Calculated properties

1. pyridine adsorbed on bare RuAl(110), coverage 1.00 per nm², intact: rev-vdW-DF2 shortest bond from adsorbate C to surface Ru 2.19 Å
2. CCC(CH3)CO(ads) on Ru(10-15): rev-vdW-DF2 shortest bond from adsorbate C to surface Ru 1.96 Å, shortest bond from adsorbate O to surface Ru 2.07 Å, longest C-C bond length within the adsorbate 1.50 Å, C-H bond length within the adsorbate 1.10 Å, C-O bond length within the adsorbate 1.31 Å
3. C6H6 on CsCl-structured RuSi(110), mixed Ru/Si termination: rev-vdW-DF2 shortest bond from adsorbate C to surface Ru 2.35 Å, longest C-C bond length within the adsorbate 1.46 Å